Simulation summary

DFT-r2SCAN gives BaGa2Se4 (Cccm) a bulk modulus K of 30 GPa.
r2SCAN+rVV10 gives ordered Cd0.5Zn0.5Te (P-4m2) a bulk modulus K of 47 GPa.